Calculated properties

monoclinic GeMoO₄ in P2₁/c / DFT (r2SCAN) / density 6.27 g/cm³ / energy above competing phases 62 meV/atom / cohesive energy 5.38 eV/atom / states at Fermi level 0.12 per eV per atom
monoclinic SmPtGeBr₇ in C2/m / r2SCAN+rVV10 / density 5.39 g/cm³ / energy above competing phases 38 meV/atom
orthorhombic FeInTe₂ in Fdd2 / r2SCAN+rVV10 / density 5.87 g/cm³ / energy above competing phases 187 meV/atom / cohesive energy 3.25 eV/atom
monoclinic ScCoNi₃As₄ in Pm / r2SCAN+rVV10 / density 7.34 g/cm³ / energy above competing phases 89 meV/atom / states at Fermi level 0.50 per eV per atom
rhombohedral WB₆ in R3̄m / DFT (r2SCAN) / density 7.43 g/cm³ / energy above competing phases 134 meV/atom / cohesive energy 6.49 eV/atom / states at Fermi level 0.30 per eV per atom
hexagonal FeN in P6₃mc / DFT (r2SCAN) / density 5.24 g/cm³ / cohesive energy 4.85 eV/atom
Ti3ZnN in Cmcm / DFT (r2SCAN) / density 5.48 g/cm³ / energy above competing phases -25 meV/atom / cohesive energy 5.07 eV/atom / states at Fermi level 0.66 per eV per atom
orthorhombic Mn₁₁As₄Te₅ in Cmme / r2SCAN+rVV10 / density 5.33 g/cm³ / energy above competing phases 10 meV/atom / cohesive energy 3.62 eV/atom
tetragonal Ca₂RhO₄ in I4/mmm / DFT (r2SCAN) / density 4.70 g/cm³ / energy above competing phases 114 meV/atom / cohesive energy 5.16 eV/atom / states at Fermi level 0.26 per eV per atom
monoclinic Ir₄B in P2₁/m / DFT (r2SCAN) / density 20.15 g/cm³ / energy above competing phases 52 meV/atom / cohesive energy 7.01 eV/atom / states at Fermi level 0.67 per eV per atom
rhombohedral Ir₄Si₃ in R3̄m / DFT (r2SCAN) / density 14.19 g/cm³ / energy above competing phases 39 meV/atom / cohesive energy 6.73 eV/atom / states at Fermi level 0.18 per eV per atom
Mn3CoSb5 in Cmc21 / r2SCAN+rVV10 / density 7.46 g/cm³ / energy above competing phases 77 meV/atom / cohesive energy 3.39 eV/atom / states at Fermi level 0.40 per eV per atom
FeF4 in P21212 / DFT (r2SCAN) / density 3.58 g/cm³ / energy above competing phases 5 meV/atom / cohesive energy 3.82 eV/atom
rutile GeO2 in P42/mnm / DFT (r2SCAN) / density 6.22 g/cm³ / cohesive energy 5.00 eV/atom; vs measured: density = 6.24 g/cm³ (tetragonal), cohesive energy = 340.9 kcal/mol (rutile)
orthorhombic Ga₂HfTaN₅ in Pmn2₁ / DFT (r2SCAN) / density 8.94 g/cm³ / energy above competing phases 189 meV/atom / cohesive energy 5.85 eV/atom
trigonal Ni₂TeS₂ in P3̄ / r2SCAN+rVV10 / density 5.95 g/cm³ / energy above competing phases 41 meV/atom / cohesive energy 4.08 eV/atom / states at Fermi level 0.44 per eV per atom